Simulation summary

Q: What does r²SCAN give for AgAu2Sr2 (space group P4/mbm)?
A: The total DOS at the Fermi energy calculated with SOC is 0.34 per eV per atom.

Task: estimate the r²SCAN result for La2O8RhRu (space group P-1).
Answer: magnetization M 0.00 μB per atom

Q: What does r²SCAN give for CaPPd2 (space group Cmcm)?
A: The volume-normalised absorption cross-section of a small spherical particle in water over 400–700 nm is 22 μm²/μm³ and the volume-normalised absorption cross-section of a small spherical particle in water over 700–1350 nm is 7.8 μm²/μm³.

Q: What does r²SCAN give for CScSnZr2 (space group P4/mmm)?
A: The interband contribution to ε2 at 0.5 eV is 20, the interband contribution to ε2 at 0.75 eV is 21, the interband contribution to ε2 at 1 eV is 20, the interband contribution to ε2 at 1.25 eV is 18, the interband contribution to ε2 at 1.5 eV is 18 and the interband contribution to ε2 at 2 eV is 20.

Task: estimate the r²SCAN result for CaF6Ga (space group Fm-3m).
Answer: K0 60 GPa

Q: What does HSE give for AgBaMnSe3 (space group P21/m)?
A: The calculated electronic band gap is 0.00 eV.

Q: What does r²SCAN give for Sn2Ta (space group Fddd)?
A: The volume-normalised absorption cross-section of a small spherical particle in water over 400–700 nm is 12 μm²/μm³ and the volume-normalised absorption cross-section of a small spherical particle in water over 700–1350 nm is 5.8 μm²/μm³.

Task: estimate the r2SCAN+rVV10 result for C16H14F6N4O6S2Te2 (space group P-1).
Answer: hole eff. mass (9° from [110]) 2.1 m0 and hole eff. mass (20° from [1−10]) 6.7 m0